Computed values

| Formula | Symmetry | Case | experiment | Functional | Remark | Result |
|---|---|---|---|---|---|---|
| Ga3Al2N4P | Cm | Pb_Ga (next to 4 N), 1 in 9 | - | DFT-LDA | - | DOS within ~0.4 eV of EF 0.121 states/eV per atom |
| Nb-W compound Nb11W | Immm | (001) face, 4.9 Å film | - | r2SCAN meta-GGA | - | ⟨dNN⟩ 2.702 Å; extent of the slab's atomic coordinates along the surface normal 2.891 Å; closest atom–atom distance 2.674 Å |
| hafnium titanium oxide HfTi2O6 | Cm | Vac_Ti[0] (site 1 of 2), 36-atom cell | - | HSE06 hybrid DFT | doubtful: the cell isn't fully relaxed | computed largest energy gap near the Fermi level 1.978 eV; computed highest occupied to lowest unoccupied eigenvalue gap 1.978 eV; net μ_spin per cell 4 μB; largest single-site spin moment (m_max) 0.864 μB |
| Cd3PbSSeTe2 | Fmmm | - | - | DFT (PBEsol) | - | volume 25.6 A^3/atom |
| silver lead bromide Ag2PbBr4 | C2/m | (110) face, 8.5 Å film | - | DFT (PBEsol) | - | computed Eg^dir 2.615 eV |
| BaHSeBr | Cmc2_1 | - | - | PET-OMat-S (machine-learned potential) | - | volume 32.4 A^3/atom |
| CdZn5O6 | Cm | - | - | r2SCAN meta-GGA | - | electron band mass 0.16 m_0 |
| cerium dicarbide | - | (110) film, about 10 Å thick, with La for the outermost Ce | - | HSE06 hybrid DFT | - | computed E_gap 0.00 eV |
| scandium nickel arsenide Sc2NiAs | Amm2 | (010) face, 7.3 Å film | - | BEEF-vdW | - | DOS within ~0.2 eV of EF 0.795 states/eV per atom |
| cerium nickel boride CeNiB4 | I4/mmm | Ni_B[0] (3-fold site), 24-atom cell | - | r2SCAN meta-GGA | - | mean radial shift ⟨Δr⟩ of the defect's first neighbours (negative if inward) 0.135 Å; maximum host-atom displacement 0.297 Å |
| hafnium niobium molybdenum nitride Hf2Nb3MoN6 | Amm2 | - | - | HSE06 hybrid DFT | doubtful: it includes the strain energy of another functional's geometry | formation energy from the elements -1.20 eV atom⁻¹ |
| cobalt | P6/mmm | (0001) face, 4.0 Å film | Co (Fm-3m): mean surface energy 2.282 J/m² (high temperature, near melting point) | DFT (PBEsol) | - | surface energy 3.09 J/m^2 |
| Pd3AuP8 | R-3 | neutral Pd vacancy, 24-atom cell, from the pure elements | - | vdW-DF-C09 | doubtful: it includes the strain energy of another functional's geometry | formation energy E_f 3.93 eV |
| geikielite (magnesium titanate) | R-3 | Hf_Ti, 25% Hf | - | HSE06 hybrid DFT | - | unit cell dimension a 5.111 Å; lattice parameter c 13.92 Å; mean distance between the dopant and its 6 nearest neighbours 2.078 Å; volume change per atom 3.131 % |
| Sr5Ca3Si4 | Pm | Ge substituting for Si (site 4 of 4), 1 in 8 | - | r²SCAN+D3(BJ) | - | computed largest energy gap near the Fermi level 0.651 eV; computed highest occupied to lowest unoccupied eigenvalue gap 0.651 eV |
| ScV4Al8 | I4/mmm | - | - | mTASK | - | DOS within ~0.4 eV of EF 0.494 states/eV per atom |